Crystal	Case	Method	Remark	Removal energy (at the easiest site found, with any ligands taken from the surface) [eV]
initially bare amorphous Al2O3, after replacing 5.4 O per nm² by 2 Br each	removal of one surface atom as AlBr3(g), 1.11 nm² cell	RPBE//r2SCAN+rVV10	not checked against measurements; a rebuilt layer, which a real surface needn't reach; an upper bound; one patch of a glass that a learned potential made; the slab may be too thin	0.15
GaN(10-10), with one OH on each top Ga and one H on each top N, after replacing 4.1 OH per nm² by F	removal of one surface atom as GaF3(g), 0.99 nm² cell	RPBE//r2SCAN+rVV10	not checked against measurements; an upper bound	5.10
HCl/anatase-TiO2(001) (coverage 7.0 nm⁻², clean starting surface)	removal of one surface atom as H2O(g), lateral cell area of 1.28 nm²	rev-vdW-DF2//r2SCAN+rVV10	not checked against measurements; a rebuilt layer, which a real surface needn't reach; an upper bound; the starting surface has a lower form	1.01
initially unpassivated niobium (110) surface with fluorine adsorbed to an areal density of 13.0 atoms/nm²	removal of one surface atom as NbF3(g), lateral cell area of 0.92 nm²	RPBE//r2SCAN+rVV10	not checked against measurements; an upper bound	5.65